compound & system & theory & remark & result \\
\hline
free-standing HfO$_2$ slab (parent phase: tetragonal P42/nmc, orientation: (100), cation layers: 8) & bare surfaces, 1 × 2 lateral supercell, indices for lattice parameters 3.6, 3.6 and 5.2 Å & one-shot HSE06 on r2SCAN+rVV10 orbitals and geometries & not checked against measurements; it may have no barrier to the lower form; only metastable & surface energy γ (mean of both faces) 1.52 J/m²; relative energy ΔE referenced to monoclinic P21/c bulk 592.2 meV per cation \\
a free-standing (111) film of 8 cation layers cut from polar orthorhombic (Pca21) ZrO2 & polar axis c, with 1 × (F⁻ added on the positive face and O replaced by F on the negative face) per 46 Å² cell & r2SCAN on r2SCAN+rVV10 geometries & not checked against measurements & surface energy γ (mean of both faces, relative to the crystal and free HF and H2O at 0 K) 0.78 J/m²; energy with respect to the bulk monoclinic (P21/c) phase and isolated HF and H$_2$O molecules at 0 K 189.1 meV per cation; E$_{rel}$ of the parent crystal (reference: bulk monoclinic P21/c) 50.0 meV per cation; energy change relative to the clean slab per surface charge pair added, with HF uptake and H$_2$O release (negative if favourable) -3.726 eV; difference in vacuum energy level, positively poled face minus negatively poled face 0.29 eV \\